Calculations on MgPt2In [I4/mmm] with r²SCAN yield a computed band gap of 0.00 eV.
Calculations on a (110)-oriented film of RuPtP (~8 Å thick, outermost Pt replaced by Au) with HISS+SOC yield a computed band gap of 0.00 eV.
With r²SCAN, we obtain for a (110)-oriented film of SrCaMgP2 (ca. 8 Å thick, in the ordered crystal's own setting, outermost Ca sites occupied by Ba) a computed band gap of 0.95 eV.
Calculations on GdCr2Si2 (100) [I4/mmm] (slab thickness = 3.8 Å) with PBEsol yield a computed band gap of 0.00 eV.